Simulation summary

When the Ir(001)–Sr-terminated SrHfO3(010) interface is calculated with r²SCAN+rVV10, the interlayer distance at the interface is 2.28 Å. We ran r²SCAN+rVV10 on Sn(100) on InTaO4(−111) (wolframite structure) and found that its interlayer distance at the interface is 2.14 Å. We ran r²SCAN+rVV10 on the Zn(0001)–Li-terminated LiAlO2(101) interface and found that its interlayer distance at the interface is 1.95 Å. When the Sb(0001)–NaTaO3(120) interface is calculated with r²SCAN+rVV10, the interlayer distance at the interface is 2.51 Å. When the Mg(0001)–Sc2O3(110) interface is calculated with r²SCAN+rVV10, the interlayer distance at the interface is 2.00 Å. We ran r²SCAN+rVV10 on the Ag(001)–SrHfO3(001) interface and found that its interlayer distance at the interface is 2.31 Å. When Ru(0001) on TiSi2(111) (C54 structure) is calculated with r²SCAN+rVV10, the interlayer distance at the interface is 1.62 Å. When the Al(001)–polar orthorhombic hafnia-type ZrO2(100) interface is calculated with r²SCAN+rVV10, the interlayer distance at the interface is 1.44 Å. We ran r²SCAN+rVV10 on Ag(111) on TiO2(001) (anatase structure) and found that its interlayer distance at the interface is 2.34 Å. We ran r²SCAN+rVV10 on the Sb(0001)–CaMoO4(001) interface and found that its interlayer distance at the interface is 2.80 Å. We ran r²SCAN+rVV10 on the TiAl(101)–Ta2O5(111) interface and found that its interlayer distance at the interface is 1.39 Å. We ran r²SCAN+rVV10 on the Cu3Au(111)–β-silicon nitride-type Si3N4(0001) interface and found that its interlayer distance at the interface is 1.86 Å. When the Cu(111)–polar orthorhombic hafnia-type ZrO2(110) interface is calculated with r²SCAN+rVV10, the interlayer distance at the interface is 2.09 Å. When the Pt(001)–TeO2(100) interface is calculated with r²SCAN+rVV10, the interlayer distance at the interface is 1.95 Å. We ran r²SCAN+rVV10 on the Pd(001)–LiGaO2(010) interface and found that its interlayer distance at the interface is 1.92 Å. We ran r²SCAN+rVV10 on the Ag(001)–Ta3N5(110) interface and found that its interlayer distance at the interface is 2.01 Å.